DFT results

| formula | case | theory | remark | binding energy for Fermi level in the middle of the gap (positive if bound) [eV] |
|---|---|---|---|---|
| m-HfO$_2$ | $\mathrm{Si_{Hf}}$–$\mathrm{F_{i}}$ complex | HSE06 | Si_Hf–F_i can rearrange into a lower defect; F_i can rearrange into a lower defect | 0.84 |